Simulation summary

formula  symmetry  case  theory  remark  result
Ru(0001) (clean surface)  -  Ta atom (bonded to 5 F, and to Ru of the surface) of intact adsorbed TaF5, 0.99 nm⁻² coverage  r2SCAN on r2SCAN+rVV10 geometries  -  ground-state partial charge on Ta from Bader analysis 2.80 e; Bader charge of Ta with the core hole (hole charge included) 2.42 e; extra electrons in the adsorbate's Bader volumes with the core hole relative to the ground state (overestimate of charge transfer) 1.11
titanium disilicide  Fddd, no. 70  Ta incorporated on the Ti sublattice (TaTi)  r2SCAN  -  QTAIM atomic charge q(Ta) 0.87 e; local magnetic moment on Ta 0.0 Bohr magnetons; trace of the relaxation volume tensor 1.2 Å3; shortest tantalum-silicon distance 2.58 Å; shortest tantalum-titanium distance 3.19 Å
lone tantalum atom on a free-standing one-layer GaS membrane with one missing S atom in the top face  -  adsorbed from below  r2SCAN+rVV10  -  electrons lost by Ta according to Bader charge analysis 0.88 e; Hirshfeld moment on Ta 2.97 Bohr magnetons; net spin moment 5 Bohr magnetons; r_min(Ta–S) 2.50 Å; r_min(Ta–Ga) 2.83 Å
Si-terminated bare CoSi2(111) surface (outermost trilayer Si-Co-Si)  -  Ta atom (in Cl3Ta; bonded to 3 Cl, and to 4 Si and 3 Co of the surface) of reacted TaCl5 (split into Cl3Ta (on Co and Si), Cl (on Si) and Cl (on Co and Si)), 0.91 nm⁻² coverage  r2SCAN on r2SCAN+rVV10 geometries  other products may be lower  ground-state partial charge on Ta from Bader analysis 1.59 e; Bader charge of Ta with the core hole (hole charge included) 0.97 e; extra electrons in the adsorbate's Bader volumes with the core hole relative to the ground state (overestimate of charge transfer) 1.49
Ir(111) (clean surface)  -  Ta atom (bonded to 5 N, and to 2 Ir of the surface) of intact adsorbed Ta(NMe2)5, 0.98 nm⁻² coverage  r2SCAN on r2SCAN+rVV10 geometries  partly dissociated, with a bond stretched by over 18%  ground-state partial charge on Ta from Bader analysis 2.36 e; Bader charge of Ta with the core hole (hole charge included) 1.91 e; extra electrons in the adsorbate's Bader volumes with the core hole relative to the ground state (overestimate of charge transfer) 1.09
a-HfO2 between two TaN(001) contacts  -  Ta atom (bonded to 6 N at 2.16 to 2.37 Å; 4.4 Å into the electrode from the electrode's outer plane) in a stack  r2SCAN  one small model of the interface  Bader partial charge q of tantalum (ground state) 1.90 e
TaN(001)/a-Al2O3/TaN(001) stack with 4.8 extra O atoms per nm²  -  Ta atom (bonded to 6 N at 2.18 to 2.34 Å and 2 Ta at 2.77 to 2.82 Å; 2.3 Å into the electrode from the electrode's outer plane) in a stack  r2SCAN  one small model of the interface; the stack has a lower, rebuilt form  Bader partial charge q of tantalum (ground state) 1.62 e
4H-carborundum  -  Ta interstitial (Ta_{i}), 4H polytype, charge +1, atom: Ta with 6 C at 2.12 to 2.47 Å and 6 Si at 2.26 to 2.65 Å, part of the defect  r2SCAN  -  ground-state q_Bader(Ta) 0.69 e
single Ta atom on freestanding pristine monolayer 1H-MoTe2  -  at its adsorption site  r2SCAN+rVV10  -  electrons lost by Ta according to Bader charge analysis 0.60 e; Hirshfeld moment on Ta 2.83 Bohr magnetons; net spin moment 5 Bohr magnetons; r_min(Ta–Te) 2.68 Å; r_min(Ta–Mo) 3.31 Å
bare cubic TaN(100), distorted  -  surface Ta atom (bonded to 5 N, and to N of the adsorbate; 0.5 Å below the adsorbate-free surface's top heavy atom) beside intact adsorbed pyridine, coverage 0.65 per nm²  r2SCAN on r2SCAN+rVV10 geometries  the thin slab distorts; the surface is metastable, as it has a lower form  ground-state partial charge on Ta from Bader analysis 2.02 e; Bader charge of Ta with the core hole (hole charge included) 1.52 e
ruthenium monoaluminide  Pm-3m, no. 221  substitutional Ta on the Ru site at the [001](110) unstable stacking fault  r2SCAN  this method probably overstates the magnetism  Bader charge of Ta at the site nearest the fault plane 0.69 e; distance between tantalum and its closest atom, for Ta on the site nearest the fault plane 2.607 Å; tantalum Bader net charge away from the fault (bulk-like site) 0.83 e; distance between Ta and its closest neighboring atom, far from the fault 2.753 Å
scandium trialuminide  Pm-3m, no. 221  tantalum on a scandium site at a coherent twin boundary (CTB) on (111), mirror twin  r2SCAN (VASP)  -  Bader charge of Ta at the site nearest the fault plane -0.6 e; d_min(Ta–Al) at the site closest to the fault plane 2.846 Å; Ta off-site displacement (site nearest the fault plane) 0.00 Å; tantalum Bader net charge away from the fault (bulk-like site) -0.7 e; smallest tantalum–aluminum separation well away from the fault 2.854 Å; distance of the Ta atom from its ideal site in the bulk-like region far from the fault 0.00 Å
one Ta atom on a free-standing 1H-WSe2 monolayer with an Se tetravacancy, two adjacent sites vacant in both the top and bottom faces  -  at its adsorption site  r2SCAN+rVV10  -  electrons lost by Ta according to Bader charge analysis 0.77 e; Hirshfeld moment on Ta 0.01 Bohr magnetons; net spin moment 1 Bohr magnetons; r_min(Ta–W) 2.57 Å; r_min(Ta–Se) 2.72 Å
Ta_i in amorphous WN  -  initially placed in the largest voids and relaxed, averaged over sites  r2SCAN  a learned potential made the glass  Bader charge of Ta at its equilibrium site 2.07 e; atomic volume of Ta at its relaxed site from Bader analysis 11.7 Å3; magnetic moment of Ta at rest (not at a saddle point) 0.0 Bohr magnetons; nearest-neighbour distance from Ta at its equilibrium position 1.98 Å
Ta(110) (clean surface)  -  surface Ta atom (bonded to H and 10 Ta, and to O of the adsorbate; level with the adsorbate-free surface's top heavy atom) beside reacted MeOH (split into CH3O (on Ta) and H (on Ta)), 0.81 nm⁻² coverage  r2SCAN on r2SCAN+rVV10 geometries  other products may be lower  ground-state partial charge on Ta from Bader analysis 0.39 e; Bader charge of Ta with the core hole (hole charge included) -0.31 e
lone Ta adatom on a suspended h-BN sheet, one layer thick, with one SW defect  -  adsorbed from below  r2SCAN+rVV10  the atom heals the defect  electrons lost by Ta according to Bader charge analysis 0.76 e; Hirshfeld moment on Ta 2.56 Bohr magnetons; net spin moment 3 Bohr magnetons; r_min(Ta–N) 2.19 Å; r_min(Ta–B) 2.25 Å